First-principles data

- vacant O site near the interface of orthorhombic-phase HfO2(100) on amorphous SiO2, 5.8 Å into the orthorhombic HfO2 from interface 1, total charge +1, reaction: H in the O vacancy → the vacancy + H on a nearby anion: HISS + transition-state theory with a kT/h prefactor (remark: one path at one site in one model; not checked against measurements) log10 of the zero-point-corrected forward rate per second (at 125 °C) -26.2, log10 of the zero-point-corrected forward rate per second (at 400 °C) -10.0
- oxygen vacancy close to the Si(001)–SiO2 interface in structural model 3, 2.0 Å into the amorphous SiO2 from interface 1, total charge +1, reaction: among the atoms of Si-H-Si, a step that breaks Si-H and forms Si-Si and O-H: HISS + transition-state theory with a kT/h prefactor (remark: one path at one site in one model; a more direct path may be much lower; not checked against measurements) log10 of the zero-point-corrected forward rate per second (at 125 °C) -24.1, log10 of the zero-point-corrected forward rate per second (at 400 °C) -8.8
- SiO2 on strained Si0.5Ge0.5(001), lattice-matched in-plane to Si, Si dangling bond (backed by two Si and one Ge, a centre of the Pb family) near the interface, 0.9 Å into the Si0.5Ge0.5 from interface 1, total charge 0, reaction: Si-H → bare Si + H in a nearby bond: r²SCAN + transition-state theory with a kT/h prefactor (remark: one path at one site in one model; more than one step, with one saddle converged; the same calculation in HSE06 missed its lab check) log10 of the zero-point-corrected forward rate per second (at 125 °C) -17.7, log10 of the zero-point-corrected forward rate per second (at 400 °C) -5.0
- regular Si-O bond near the o-Hf0.5Zr0.5O2(100)/a-SiO2 interface, 0.6 Å into the amorphous SiO2 from interface 1, total charge 0, reaction: among the atoms of Si-O + NH3, a step that breaks Hf-O, Hf-O and N-H and forms Hf-O and O-H: r²SCAN + transition-state theory with a kT/h prefactor (remark: one path at one site in one model; a more direct path may be much lower; not checked against measurements) log10 of the zero-point-corrected forward rate per second (at 125 °C) -20.7, log10 of the zero-point-corrected forward rate per second (at 400 °C) -6.7, log10 of the zero-point-corrected reverse rate per second (at 125 °C) 10.1, log10 of the zero-point-corrected reverse rate per second (at 400 °C) 11.5
- Si dangling bond back-bonded to two Si and one O near the HfO2/Si(001) interface, 0.6 Å into the Si from interface 2, the lower (001) face of Si against HfO2, total charge 0, reaction: Si-H → bare Si + H on a nearby anion: r²SCAN + transition-state theory with a kT/h prefactor (remark: one path at one site in one model; an end point may not be fully relaxed; the same calculation in HSE06 missed its lab check) log10 of the zero-point-corrected forward rate per second (at 125 °C) -6.0, log10 of the zero-point-corrected forward rate per second (at 400 °C) 2.0
- missing O atom near the interface of a GeO2 film on Ge(001), 5.1 Å into the amorphous GeO2 from interface 2, total charge 0, reaction: Ge-Ge + HF → Ge-F + H-Ge: r²SCAN+rVV10 + transition-state theory with a kT/h prefactor (remark: one path at one site in one model; may include a change elsewhere in the stack; not checked against measurements) log10 of the zero-point-corrected forward rate per second (at 125 °C) -1.9, log10 of the zero-point-corrected forward rate per second (at 400 °C) 4.4, log10 of the zero-point-corrected reverse rate per second (at 125 °C) -12.6, log10 of the zero-point-corrected reverse rate per second (at 400 °C) -2.0
- an N dangling bond (backed by three Ga) near the interface of Al2SiO5 on GaN(0001), 1.1 Å into the GaN from interface 2, the N face, (000-1), of GaN against Al2SiO5, total charge +1, reaction: among the atoms of N-H + H on an anion, a step that breaks N-H and O-H and forms N-H and O-H: HSE06 + transition-state theory with a kT/h prefactor (remark: one path at one site in one model; a more direct path may be much lower; more than one step, with one saddle converged; the reactants have a lower arrangement; not checked against measurements) log10 of the zero-point-corrected forward rate per second (at 125 °C) -8.2, log10 of the zero-point-corrected forward rate per second (at 400 °C) 0.6
- regular Si-O bond near the interface of HfO2/nitrided SiO2 on Si(001), 1.4 Å into the amorphous SiO2 from interface 2, the first interface of SiO2 with HfO2, total charge 0, reaction: Si-O + H2O → Si-OH + H-O: RPBE + transition-state theory with a kT/h prefactor (remark: one path at one site in one model; the reactants have a lower arrangement; not checked against measurements) log10 of the zero-point-corrected forward rate per second (at 125 °C) -0.8, log10 of the zero-point-corrected forward rate per second (at 400 °C) 5.0
- silicon dangling bond back-bonded to three carbon atoms near the interface of SiO2 with the (1-100) face of 4H-SiC, 0.2 Å into the 4H-SiC from interface 1, total charge 0, reaction: Si• + HF → Si-F + H: r²SCAN + transition-state theory with a kT/h prefactor (remark: one path at one site in one model; the released atom ends up bonded, not free; a higher saddle may be missing; not checked against measurements) log10 of the zero-point-corrected forward rate per second (at 125 °C) 2.2, log10 of the zero-point-corrected forward rate per second (at 400 °C) 6.8
- SiO2 on strained Si0.75Ge0.25(110), lattice-matched in-plane to Si, Si dangling bond (backed by three Si, a centre of the Pb family) near the interface, 0.9 Å into the Si0.75Ge0.25 from interface 1, total charge -1, reaction: Si-H + H in a bond of the channel → bare Si + H2: r²SCAN + transition-state theory with a kT/h prefactor (remark: one path at one site in one model; the bonds that change differ from those named; the same calculation in HSE06 missed its lab check) log10 of the zero-point-corrected forward rate per second (at 125 °C) 6.0, log10 of the zero-point-corrected forward rate per second (at 400 °C) 9.0, log10 of the zero-point-corrected reverse rate per second (at 125 °C) 2.5, log10 of the zero-point-corrected reverse rate per second (at 400 °C) 7.0
- vacant O site near the interface between SiO2 and relaxed Si0.25Ge0.75(001), 0.1 Å into the Si0.25Ge0.75 from interface 1, total charge +1, reaction: Si-H-Si → Si-Si + H on a nearby anion: HSE06 + transition-state theory with a kT/h prefactor (remark: one path at one site in one model; not checked against measurements) log10 of the zero-point-corrected forward rate per second (at 125 °C) -10.5, log10 of the zero-point-corrected forward rate per second (at 400 °C) -0.7
- Ge dangling bond back-bonded to two Ge and one O near the Al2O3/Ge(001) interface, 0.3 Å into the Ge from interface 2, the lower (001) face of Ge against Al2O3, total charge 0, reaction: Ge-H + H2O → Ge-OH + H2: HSE06 + transition-state theory with a kT/h prefactor (remark: one path at one site in one model; not checked against measurements) log10 of the zero-point-corrected forward rate per second (at 125 °C) -7.4, log10 of the zero-point-corrected forward rate per second (at 400 °C) 1.1, log10 of the zero-point-corrected reverse rate per second (at 125 °C) 3.4, log10 of the zero-point-corrected reverse rate per second (at 400 °C) 7.5
- •N=Si2 center near the interface of Si3N4 on Si(001), 3.0 Å into the amorphous Si3N4 from interface 1, total charge 0, reaction: N-H + H′2 → N-H′ + HH′: HSE06 + transition-state theory with a kT/h prefactor (remark: one path at one site in one model; not checked against measurements) log10 of the zero-point-corrected forward rate per second (at 125 °C) -12.8, log10 of the zero-point-corrected forward rate per second (at 400 °C) -2.1
- a regular Si-O bond near the interface of Si4O5N2 on Si(001), 1.4 Å into the amorphous Si4O5N2 from interface 1, total charge 0, reaction: among the atoms of Si-O + H2O, a step that breaks O-H and forms Si-O and O-H: r²SCAN + transition-state theory with a kT/h prefactor (remark: one path at one site in one model; a more direct path may be much lower; not checked against measurements) log10 of the zero-point-corrected forward rate per second (at 125 °C) -10.1, log10 of the zero-point-corrected forward rate per second (at 400 °C) -0.5, log10 of the zero-point-corrected reverse rate per second (at 125 °C) 1.5, log10 of the zero-point-corrected reverse rate per second (at 400 °C) 6.4
- regular Al-O bond near the o-HfO2(100)/a-Al2O3 interface, 1.1 Å into the amorphous Al2O3 from interface 1, total charge 0, reaction: Al-O + H2 → Al-H + H-O: HSE06 + transition-state theory with a kT/h prefactor (remark: one path at one site in one model; an end point may not be fully relaxed; may include a change elsewhere in the stack; r2SCAN's zero-point terms may not suit the hybrids; not checked against measurements) log10 of the zero-point-corrected forward rate per second (at 125 °C) 4.8, log10 of the zero-point-corrected forward rate per second (at 400 °C) 8.3, log10 of the zero-point-corrected reverse rate per second (at 125 °C) 7.1, log10 of the zero-point-corrected reverse rate per second (at 400 °C) 9.7
- O dangling bond with a single Al back neighbor near the interface of an amorphous Al2O3 film on monolayer WSe2, 1.1 Å into the amorphous Al2O3 from interface 2, total charge 0, reaction: O-H + H′2 → O-H′ + HH′: r²SCAN+rVV10 + transition-state theory with a kT/h prefactor (remark: one path at one site in one model; not checked against measurements) log10 of the zero-point-corrected forward rate per second (at 125 °C) -11.8, log10 of the zero-point-corrected forward rate per second (at 400 °C) -1.4, log10 of the zero-point-corrected reverse rate per second (at 125 °C) -11.7, log10 of the zero-point-corrected reverse rate per second (at 400 °C) -1.4